Computed values

Within rev-vdW-DF2, 2H-MoS2 (space group P63/mmc) (at 2 GPa) is found to have a relative enthalpy (1T phase taken as zero) of -265.5 meV per atom.